Computed values

formula & case & method & remark & ¹⁷O quadrupolar coupling constant C_Q [MHz] & η (EFG) \\
\hline
InGaZnO$_4$ with an amorphous structure & O atom (bonded to 1 Ga and 2 Zn at 1.86 to 1.96 Å), melt-quench model no. 4, without defects & r2SCAN & such values missed their lab check; a learned potential made the glass & 5.52 & 0.40 \\